We ran detailed balance with unit sticking on rev-vdW-DF2 on TiF<sub>3</sub> adsorbate on the silicon-terminated (111) face of TiSi<sub>2</sub> in the C54 structure (remark: this method missed its lab check on binding energies) and found that its desorption rate constant at 200 °C, log10(k/s⁻¹) is -1.5, its desorption rate constant at 300 °C, log10(k/s⁻¹) is 1.6 and its desorption rate constant at 400 °C, log10(k/s⁻¹) is 3.7.